With PET-MAD, by heating in classical dynamics, we obtain for BaHf2O6Sr (I-42m, #121) (temperature: 800) a lowest temperature at which the thermally averaged structure changes symmetry on heating in MD with a foundation-model potential of 125 K.
Calculations on KLuO6Ti2 (R3, #146) with r²SCAN+U yield a ΔH_f of -3.26 eV per atom.
Calculations on YFe3 (Pm-3m) with r2SCAN meta-GGA yield a mean atomic volume of 15.7 A^3/atom.
With r²SCAN+U, we obtain for Cr2NaO4 (Pnma, #62) a density of 4.65 g/cm3, an E_hull (compound itself excluded from the hull) of 11 meV/atom and a density of states at the Fermi energy of 0.21 per eV per atom.
Calculations on Ba3CaCl2P2 (Cm, #8) with G0W0 from r²SCAN yield a calculated E_g,dir − E_g (G0W0, no excitonic effects) of 0.06 eV.
Calculations on CsFO3S (R3m, #160) with HSE06 hybrid DFT yield a ΔH_f of -1.90 eV per atom.
With r2SCAN meta-GGA, we obtain for AlF6LiSr (P6_322, #182) a calculated minimum direct band gap of 8.38 eV. Experimentally, AlF6LiSr (P-31c) has an optical gap of 10.4 eV (optical absorption edge).
With r2SCAN meta-GGA, we obtain for CoAsS (P213) a compression modulus of 142 GPa.
With r2SCAN meta-GGA, we obtain for ScH3 (P63/mmc) a mean atomic volume of 7.4 A^3/atom.
With r²SCAN+U, we obtain for CoFeGaO4 (P4_122, #91) a ΔH_f of -1.76 eV per atom.
With r²SCAN+rVV10, we obtain for In2SSe2 (Cm, #8) a density of 5.51 g/cm3, an E_hull (compound itself excluded from the hull) of 18 meV/atom and a cohesive energy of 3.44 eV per atom.
Calculations on Ga5MnZr (P4/mmm, #123) with r2SCAN meta-GGA yield a ΔH_f of -0.34 eV per atom.
With DFT (PBE), we obtain for Cl3FeLi (P6_3/mmc, #194) a density of 1.80 g/cm3, an E_hull (compound itself excluded from the hull) of 123 meV/atom and a cohesive energy of 3.24 eV per atom.
With r²SCAN+rVV10, we obtain for HgCd3 (R-3m) a net magnetic moment μ of 0.00 Bohr magnetons per atom.
Calculations on Br3GeK (Cmc2_1, #36) with r²SCAN+rVV10 yield a density of 3.88 g/cm3 and a cohesive energy of 3.03 eV per atom.
Calculations on NaAg3Fe2O6 (C2/m) with r²SCAN+U yield a maximum atomic magnetic moment μ_max of 3.64 μ_B, a saturation magnetisation μ_0M_s of 0.62 T, an unsigned degree of spin polarisation at E_F of 100 % and an E(lowest non-FM order) − E(FM) of 36 meV per magnetic atom.
With r2SCAN meta-GGA, we obtain for BaLa2S5Zn (I4/mcm, #140) a density of 4.85 g/cm3, an E_hull (compound itself excluded from the hull) of -9 meV/atom and a cohesive energy of 5.09 eV per atom.
Calculations on B2CaS4 (I-4, #82) with DD-RSH-CAM yield a calculated bandgap energy of 5.05 eV.
Calculations on CsNbMo2Te3 (P21/m) with HSE06 hybrid DFT yield a calculated bandgap energy of 0.23 eV.
Calculations on Cs2LaLiSb2 (P-4m2, #115) with HSE06 hybrid DFT yield a calculated minimum direct band gap of 2.17 eV.
With r²SCAN+U+rVV10, we obtain for Co2O6Te (P2_1/c, #14) a maximum atomic magnetic moment μ_max of 2.80 μ_B and a saturation magnetisation μ_0M_s of 0.00 T.
With r2SCAN meta-GGA, we obtain for CsInTe4Zn2 (P2, #3) a ΔH_f of -0.66 eV per atom.
With r²SCAN+rVV10, we obtain for TiAsS (Immm) a shear modulus of 79 GPa and a Young's modulus of 193 GPa.
Calculations on Ag3Fe2O5 (C2/m, #12) with r²SCAN+U yield a mean atomic volume of 13.0 A^3/atom.